crystal; case; method; remark; log10 of the equilibrium fractional coverage by the intact molecule, ignoring reactions (250 °C)
OH-terminated amorphous SiO2 (4.1 OH nm⁻²); "tricarbonyl(cycloheptatriene)molybdenum adsorbed on a full inhibitor layer of trimethoxy(propyl)silane (bound by Si(nPr)(OMe)3 + H* → SiC5H13O2* + CH4O; 2.8 per nm²), less one molecule per cell,, 1.45 nm² periodic slab, gas held at 10 Pa"; transition-state theory on optB88-vdW//r²SCAN+rVV10; "not checked against measurements; one patch of a glass that a learned potential made; the slab has a lower form; with estimated vibrations"; -3.0
amorphous Si3N4, surface groups: 4.3 NH2/nm² + 4.3 NH/nm²; bis(acetylacetonato)dioxomolybdenum adsorbed, 2.33 nm² periodic slab, gas held at 10 Pa; transition-state theory on optB88-vdW//r²SCAN+rVV10; "not checked against measurements; one patch of a glass that a learned potential made; the slab has a lower form"; -3.3